Calculated properties

1. LaZnTl (P63mc): GGA-PBE V/N 26.6 Å³/atom
2. TlKTe₂ (I4/mcm): GGA-PBE V/N 36.8 Å³/atom
3. KTl (R3m): r²SCAN heat of formation -0.14 eV/atom [measured: KTl (Cmce): formation enthalpy = -13.5 kcal/mol (298 K)]
4. NaFe2VN4 (Pmn21): r²SCAN maximum local magnetic moment 3.29 μB, magnetization 0.00 T, energy gain of the FM state over the most stable alternative spin configuration -440 meV per magnetic atom
5. Co₃CuSe₄ (I4̄2m): r²SCAN heat of formation -0.27 eV/atom
6. BeCu₂SiSe₄ (I4̄2m): r²SCAN computed bandgap 1.00 eV
7. CaHg2Zn2 (I4/mmm): r²SCAN V/N 21.8 Å³/atom
8. lithium aluminum disulfide (I4̄2d): GGA-PBE V/N 20.1 Å³/atom
9. MoW₅Ta₃As (P4/nmm): r²SCAN heat of formation -0.16 eV/atom
10. LaSeBr (R3̄m): r2SCAN+rVV10 V/N 30.9 Å³/atom
11. NbCI (Pmmn): r2SCAN+rVV10 heat of formation -0.31 eV/atom
12. PbPdRh (Pnma): r²SCAN computed bandgap 0.00 eV
13. Mo₃Si₂O₁₃ (P1): HSE computed minimum direct energy gap 3.19 eV
14. Co₄OBr₆ (F4̄3m): r2SCAN+U V/N 26.7 Å³/atom
15. CdB2O4 (C2/c): r²SCAN heat of formation -2.22 eV/atom
16. Li₂GeVO₅ (P4/nmm): r2SCAN+rVV10 density ρ 3.83 g/cm³, signed distance to the hull of all other phases (positive above) 18 meV/atom, cohesive energy of the solid 5.29 eV/atom
17. Eu₂IBrF₂ (P4mm): r2SCAN+rVV10 density ρ 6.54 g/cm³, signed distance to the hull of all other phases (positive above) 7 meV/atom, cohesive energy of the solid 4.77 eV/atom
18. scheelite-type barium molybdate: r²SCAN density ρ 4.91 g/cm³, signed distance to the hull of all other phases (positive above) -116 meV/atom, cohesive energy of the solid 5.93 eV/atom [measured: density = 4.975 g/cm³ (298 K)]
19. Ti8Co16Ga7C2 (I4/mmm): r²SCAN heat of formation -0.40 eV/atom
20. Sc₃B₅C (P6̄2m): r²SCAN net magnetic moment μ 0.00 Bohr magnetons per atom
21. Pb2MgF6 (C2/c): HSE V/N 14.3 Å³/atom
22. BaFe2O4 (Cmc21): r2SCAN linear response, Monte Carlo T_N (linear response) 914 K [measured: Néel temperature = 880 K (orthorhombic)]
23. Li2CrCl2F2 (Fdd2): PBE, unrelaxed mean altermagnetic splitting ⟨ΔE⟩ (GGA-PBE) 0.018 eV, PBE maximum altermagnetic splitting ΔE_max 0.14 eV, highest magnetic moment on any atomic site at the PBE level 2.98 μB
24. CdK₄Br₆ (Im3̄m): r2SCAN+rVV10 V/N 36.0 Å³/atom